Calculated properties

DFT-PBEsol predicts that wurtzite AlN with Mg on 8.33% of the cation sites and Hf on 8.33% of the cation sites ((0001) film at -1% biaxial strain, one quasi-random Al40Mg4Hf4N48 cell, uniform polarization reversal through the layered hexagonal structure) (remark: the same calculation in r2SCAN+rVV10 missed its lab check; real films switch at far lower fields) has an Ec (intrinsic, max. path slope, forward) of 31.0 MV/cm and a backward intrinsic coercive field (maximum-slope estimate from the switching path) of 30.1 MV/cm.

RPBE//rev-vdW-DF2 gives adsorbed HF on Al/Ru-terminated RuAl(110) (remark: the same calculation in rev-vdW-DF2 missed its lab check on binding energies) a ΔG_ads (harmonic approximation, 200 °C, 10 Pa) of 0.87 eV, a ΔG_ads (harmonic approximation, 300 °C, 10 Pa) of 1.06 eV and a ΔG_ads (harmonic approximation, 400 °C, 10 Pa) of 1.25 eV.

DFT-PBEsol gives Cl replacing Al at the coincidence-site interface joining the (110) face of NiAl to the N-terminated (0001̄) face of wurtzite AlN (1 solute per 0.93 nm², 8:11 surface unit cell match, twist angle 12.4°, AlN strain 3.7% and -2.7%) (remark: the same calculation in r2SCAN missed its lab check; an idealized interface, with no sites tried inside the AlN; the conductor would break within itself first) a solute-induced change in the work of separation per solute atom in the Rice-Wang model, solute on the NiAl side after fracture (negative = embrittling) of -2.29 eV.

PBEsol at r2SCAN's lattice gives the vacancy–aluminum complex (VO–AlLa) in hexagonal La₂O₃ (charge +1, at a 6-fold site of O, C1 but nearly Cs symmetry, local vibrational mode: the 3rd highest of 4, mostly of atoms other than the defect's Al) (remark: its lab check passed, but had no case like this) a harmonic frequency of 628 cm-1.

HSE06 on r2SCAN geometries gives W_i at the undissociated 60° dislocation core in Si (Fd3̄m) (Burgers vector 1/2⟨110⟩, line along ⟨110⟩, glide plane (111), core structure: glide set, with a 5/7 ring and its core atoms paired along the line, one defect per 15.4 Å of line) (remark: the same calculation in r2SCAN missed its lab check) a binding energy to the dislocation (positive = attractive) at a Fermi level 0.23 eV above the VBM of 0.61 eV and a binding energy to the dislocation (positive = attractive) at a Fermi level 0.73 eV above the VBM of 0.65 eV.

hybrid DFT (HSE06) gives a gallium-for-lead substitution (GaPb) in tetragonal PbTiO₃ (chemical potentials referenced to the elemental phases) (remark: not checked against measurements) a formation energy for EF in the middle of the band gap of -0.15 eV.

DFT (r2SCAN) gives a Si vacancy near the Si₂N₂O/Si(001) interface (in Si, d = 3.5 Å from interface 1, site CN = 4 (Si), EF − EV(Si) = 0, referenced to Si) (remark: one site in one model; a broken-symmetry spin state; not checked against measurements) a defect formation energy E_f for q = +1 of 4.15 eV and a defect formation energy E_f for q = 0 of 4.03 eV.

rev-vdW-DF2//r2SCAN+rVV10 predicts that the reaction Hf* + 4 Cl* + 4 NH3(g) → Hf vacancy + Hf(NH2)4(g) + 4 HCl(g) at a top Hf atom (originally bonded to 4 O and 3 Cl) on Cl-terminated m-HfO₂(1̄11) (9.2 Cl nm⁻²) (A = 1.31 nm² per surface cell) (remark: r2SCAN+rVV10 missed its lab check on which materials etch; includes the strain of a crowded layer; may include a rearrangement of the surface) has an overall ΔE per removed atom of 4.82 eV.